Task: estimate the r²SCAN + SOC result for orthorhombic Ra2CeO4 (space group Pbam).
Answer: spin-splitting energy ΔE (VB) 0.00 meV, coefficient α of the SOC-induced valence-band spin splitting 0.00 eV Å, conduction-band spin splitting Δc 0.00 meV and coefficient α of the linear-in-k spin splitting in the conduction band 0.00 eV Å

Q: What does r²SCAN + SOC give for triclinic Na2AgICl6 (space group P1)?
A: The spin-splitting energy ΔE (VB) is 10 meV, the conduction-band spin splitting Δc is 5 meV and the coefficient α of the linear-in-k spin splitting in the conduction band is 0.08 eV Å.

Task: estimate the r²SCAN + SOC result for orthorhombic SrMgO2 (space group Pnma).
Answer: spin-splitting energy ΔE (VB) 0.00 meV, coefficient α of the SOC-induced valence-band spin splitting 0.00 eV Å, conduction-band spin splitting Δc 0.00 meV and coefficient α of the linear-in-k spin splitting in the conduction band 0.00 eV Å

Task: estimate the r²SCAN + SOC result for triclinic C20H13N3OS (space group P-1).
Answer: spin-splitting energy ΔE (VB) 0.00 meV, coefficient α of the SOC-induced valence-band spin splitting 0.00 eV Å, conduction-band spin splitting Δc 0.00 meV and coefficient α of the linear-in-k spin splitting in the conduction band 0.00 eV Å

Task: estimate the r²SCAN + SOC result for K3Tl3ZrO8 (space group R-3m).
Answer: spin-splitting energy ΔE (VB) 0.00 meV, coefficient α of the SOC-induced valence-band spin splitting 0.00 eV Å, conduction-band spin splitting Δc 0.00 meV and coefficient α of the linear-in-k spin splitting in the conduction band 0.00 eV Å

Task: estimate the r²SCAN + SOC result for Fr2Te5 (space group C2/m).
Answer: spin-splitting energy ΔE (VB) 0.00 meV, coefficient α of the SOC-induced valence-band spin splitting 0.00 eV Å, conduction-band spin splitting Δc 0.00 meV and coefficient α of the linear-in-k spin splitting in the conduction band 0.00 eV Å

Q: What does r²SCAN + SOC give for triclinic C16H12ClFO2S (space group P-1)?
A: The spin-splitting energy ΔE (VB) is 0.00 meV, the coefficient α of the SOC-induced valence-band spin splitting is 0.00 eV Å, the conduction-band spin splitting Δc is 0.00 meV and the coefficient α of the linear-in-k spin splitting in the conduction band is 0.00 eV Å.

Q: What does r²SCAN + SOC give for RuSeS (space group P213)?
A: The spin-splitting energy ΔE (VB) is 31 meV and the conduction-band spin splitting Δc is 0.00 meV.